First-principles data

Crystal & Symmetry & System & Functional & Result \\
\hline
ScGeNbO6 & P42nm & Zr substituting for Nb, 1 in 4 & r2SCAN & lattice parameter a 4.668 Å; c-axis lattice parameter 9.190 Å; ⟨d⟩ from the doped site to its 6 NNs 2.087 Å; change in average atomic volume 1.227 % \\
Si5CGe4 & P1 & Sb_Ge (site 4 of 4), 1 out of 12 & r2SCAN & lattice parameter a 3.808 Å; b-axis lattice constant 5.306 Å; c-axis lattice parameter 10.05 Å; mean dopant–nearest-neighbour distance 2.185 Å; change in average atomic volume 1.884 % \\
yttrium antimonide Y5Sb3 & P63/mcm & La_Y (15-fold site), 1 out of 20 & r2SCAN & lattice parameter a 9.001 Å; c-axis lattice parameter 6.359 Å; ⟨d⟩ from the doped site to its 15 NNs 3.675 Å; change in average atomic volume 0.972 % \\
PtSeTe & C2/m & - & PBEsol & lattice parameter a 12.17 Å; b-axis lattice constant 3.899 Å; c-axis lattice parameter 6.744 Å \\